GGA-PBE gives GeSi₅C₆ in P31m (under biaxial strain of +1% in the (101̄0) plane, other dimensions fixed) a hole effective mass (harmonic mean over directions) of 0.630 m0, an energy relative to the unstrained structure of 3.096 meV atom⁻¹ and an average in-plane stress (σxx + σyy)/2 (tensile > 0) of 5.269 GPa.